## orthorhombic Cd3Zn2TeSe4 (Imm2)
r2SCAN's bands fitted to HSE06's (with spin-orbit coupling) results
HSE06+SOC band gap of the bands used: 1.21 eV

## monoclinic Cd3Te2Se (Cc), temperature: 600, bands: hse06, carriers: holes, doping: 19
r2SCAN's bands fitted to HSE06's (with spin-orbit coupling) results
HSE06+SOC band gap of the bands used: 1.23 eV

## tetragonal Cu2GaAlTe4 (I-4)
r2SCAN's bands fitted to HSE06's (with spin-orbit coupling) results
HSE06+SOC band gap of the bands used: 1.52 eV

## orthorhombic CsYZnTe3 (Cmcm)
r2SCAN's bands fitted to HSE06's (with spin-orbit coupling) results
HSE06+SOC band gap of the bands used: 1.87 eV